Ruddlesden–Popper NaO4PrTi
functional: r2SCAN meta-GGA
remark: 4f moments left out
magnetization M: 0.0 μB per atom